Computed values

Mg diffusion along the Σ9 (114)[11̄0] symmetric tilt grain boundary in bcc Mo / r2SCAN (remark: this method missed its lab check) / segregation energy from its most stable site in bulk Mo (negative if bound) -1.10 eV